Calculated properties

According to PBE, a neutral vacant O site in Hf<sub>2</sub>CO [R-3m, No. 166] (28-atom cell, from the pure elements) (remark: doubtful: it includes the strain energy of another functional's geometry) has a defect formation energy of 4.38 eV.

According to PBE, neutral H at an interstitial site in Zn<sub>2</sub>La [Fd-3m, No. 227] (24-atom cell, Zn-rich) (remark: doubtful) has a defect formation energy of 0.02 eV.

At the PBEsol level, a neutral O interstitial in CuO [P42/mmc] (32-atom cell, Cu-rich) shows a defect formation energy of 2.89 eV.

At the LDA level, a neutral vacant Mn site in rutile MnO<sub>2</sub> (24-atom cell, O-rich) (remark: doubtful: it includes the strain energy of another functional's geometry) shows a defect formation energy of 1.84 eV.